Simulation summary

Task: estimate the r²SCAN result for intermetallic CaMg2Ni9 in R-3m, #166.
Answer: free-carrier plasma frequency 3.70 eV, root-mean-square Fermi velocity 3.09 ×10⁵ m/s, interconnect figure of merit ρλ 12.9 ×10⁻¹⁶ Ω m², minimum unscreened plasma frequency 3.34 eV, maximum plasma frequency 3.86 eV and product of bulk resistivity and mean free path (ρ_0λ) along the optimal axis 12.0 ×10⁻¹⁶ Ω m²

Task: estimate the r²SCAN result for intermetallic Hf3Mn in Immm, #71.
Answer: free-carrier plasma frequency 4.12 eV, root-mean-square Fermi velocity 5.05 ×10⁵ m/s, interconnect figure of merit ρλ 15.3 ×10⁻¹⁶ Ω m², minimum unscreened plasma frequency 3.70 eV, maximum plasma frequency 4.49 eV and product of bulk resistivity and mean free path (ρ_0λ) along the optimal axis 13.4 ×10⁻¹⁶ Ω m²

Task: estimate the r²SCAN result for intermetallic TiCoPtGa in F-43m, #216.
Answer: free-carrier plasma frequency 1.73 eV, root-mean-square Fermi velocity 3.00 ×10⁵ m/s, interconnect figure of merit ρλ 50.4 ×10⁻¹⁶ Ω m² and transport spin polarization 100 %

Q: What does r²SCAN give for Ti2Mn2Fe2GeSi in P-4m2?
A: The free-carrier plasma frequency is 2.92 eV, the root-mean-square Fermi velocity is 2.78 ×10⁵ m/s, the interconnect figure of merit ρλ is 17.4 ×10⁻¹⁶ Ω m², the minimum unscreened plasma frequency is 2.73 eV, the maximum plasma frequency is 3.00 eV and the product of bulk resistivity and mean free path (ρ_0λ) along the optimal axis is 16.9 ×10⁻¹⁶ Ω m².

Task: estimate the r²SCAN result for intermetallic BaMg2Ga4Al in R-3m, #166.
Answer: free-carrier plasma frequency 5.35 eV, root-mean-square Fermi velocity 8.56 ×10⁵ m/s, interconnect figure of merit ρλ 15.8 ×10⁻¹⁶ Ω m², minimum unscreened plasma frequency 2.49 eV, maximum plasma frequency 6.31 eV and product of bulk resistivity and mean free path (ρ_0λ) along the optimal axis 11.7 ×10⁻¹⁶ Ω m²

Q: What does r²SCAN give for Ce2C2Cl in C2/c, #15?
A: The free-carrier plasma frequency is 0.77 eV, the root-mean-square Fermi velocity is 0.98 ×10⁵ m/s, the interconnect figure of merit ρλ is 99.9 ×10⁻¹⁶ Ω m², the minimum unscreened plasma frequency is 0.22 eV, the maximum plasma frequency is 1.06 eV and the product of bulk resistivity and mean free path (ρ_0λ) along the optimal axis is 60.5 ×10⁻¹⁶ Ω m².

Q: What does r²SCAN give for intermetallic Hf2Co2Al in Cmmm, #65?
A: The free-carrier plasma frequency is 3.19 eV, the root-mean-square Fermi velocity is 3.66 ×10⁵ m/s, the interconnect figure of merit ρλ is 18.9 ×10⁻¹⁶ Ω m², the minimum unscreened plasma frequency is 1.76 eV, the maximum plasma frequency is 3.85 eV and the product of bulk resistivity and mean free path (ρ_0λ) along the optimal axis is 13.3 ×10⁻¹⁶ Ω m².

Q: What does r²SCAN give for NbPd12Al3 in P4/mmm?
A: The free-carrier plasma frequency is 3.24 eV, the root-mean-square Fermi velocity is 3.52 ×10⁵ m/s, the interconnect figure of merit ρλ is 19.1 ×10⁻¹⁶ Ω m², the minimum unscreened plasma frequency is 2.30 eV, the maximum plasma frequency is 3.62 eV and the product of bulk resistivity and mean free path (ρ_0λ) along the optimal axis is 16.4 ×10⁻¹⁶ Ω m².

Task: estimate the r²SCAN result for intermetallic HfNiAu in I4mm, #107.
Answer: free-carrier plasma frequency 4.40 eV, root-mean-square Fermi velocity 5.91 ×10⁵ m/s, interconnect figure of merit ρλ 15.5 ×10⁻¹⁶ Ω m², minimum unscreened plasma frequency 3.65 eV, maximum plasma frequency 4.73 eV and product of bulk resistivity and mean free path (ρ_0λ) along the optimal axis 14.0 ×10⁻¹⁶ Ω m²

Task: estimate the r²SCAN result for the hafnium rhodium phosphide Hf4Rh12P in Im-3m, #229.
Answer: free-carrier plasma frequency 3.89 eV, root-mean-square Fermi velocity 3.37 ×10⁵ m/s and interconnect figure of merit ρλ 12.8 ×10⁻¹⁶ Ω m²

Task: estimate the r²SCAN result for the copper iron selenide Cu4FeSe4 in I-42m, #121.
Answer: free-carrier plasma frequency 2.84 eV, root-mean-square Fermi velocity 4.48 ×10⁵ m/s, interconnect figure of merit ρλ 30.4 ×10⁻¹⁶ Ω m², minimum unscreened plasma frequency 2.75 eV, maximum plasma frequency 2.89 eV and product of bulk resistivity and mean free path (ρ_0λ) along the optimal axis 29.4 ×10⁻¹⁶ Ω m²

Task: estimate the r²SCAN result for the titanium nickel silicide Ti3NiSi3 in C2/m, #12.
Answer: free-carrier plasma frequency 2.25 eV, root-mean-square Fermi velocity 2.20 ×10⁵ m/s, interconnect figure of merit ρλ 22.7 ×10⁻¹⁶ Ω m², minimum unscreened plasma frequency 2.01 eV, maximum plasma frequency 2.50 eV and product of bulk resistivity and mean free path (ρ_0λ) along the optimal axis 20.3 ×10⁻¹⁶ Ω m²

Q: What does r2SCAN+rVV10 give for LaAg2SnSe4 in P2/m?
A: The free-carrier plasma frequency is 3.06 eV, the root-mean-square Fermi velocity is 7.02 ×10⁵ m/s, the interconnect figure of merit ρλ is 38.1 ×10⁻¹⁶ Ω m², the minimum unscreened plasma frequency is 2.54 eV, the maximum plasma frequency is 3.52 eV and the product of bulk resistivity and mean free path (ρ_0λ) along the optimal axis is 29.8 ×10⁻¹⁶ Ω m².

Q: What does r²SCAN give for LaMgGa in Pnma?
A: The free-carrier plasma frequency is 2.54 eV, the root-mean-square Fermi velocity is 5.37 ×10⁵ m/s, the interconnect figure of merit ρλ is 43.5 ×10⁻¹⁶ Ω m², the minimum unscreened plasma frequency is 2.42 eV, the maximum plasma frequency is 2.73 eV and the product of bulk resistivity and mean free path (ρ_0λ) along the optimal axis is 38.2 ×10⁻¹⁶ Ω m².

Task: estimate the r²SCAN result for Nb6NiAs2 in P-62m.
Answer: free-carrier plasma frequency 2.80 eV, root-mean-square Fermi velocity 2.49 ×10⁵ m/s, interconnect figure of merit ρλ 17.1 ×10⁻¹⁶ Ω m², minimum unscreened plasma frequency 2.66 eV, maximum plasma frequency 3.06 eV and product of bulk resistivity and mean free path (ρ_0λ) along the optimal axis 13.7 ×10⁻¹⁶ Ω m²

Task: estimate the r²SCAN result for intermetallic Sr2Pd2Ga in Fdd2, #43.
Answer: free-carrier plasma frequency 2.37 eV, root-mean-square Fermi velocity 3.07 ×10⁵ m/s, interconnect figure of merit ρλ 31.6 ×10⁻¹⁶ Ω m², minimum unscreened plasma frequency 1.96 eV, maximum plasma frequency 2.73 eV and product of bulk resistivity and mean free path (ρ_0λ) along the optimal axis 24.2 ×10⁻¹⁶ Ω m²